Calculations on the (110) surface of Ge4Se3S (space group Pmn21) (ending in Se over Ge, from the bulk band edges) with HSE06 hybrid DFT yield an electron affinity of 3.7 eV.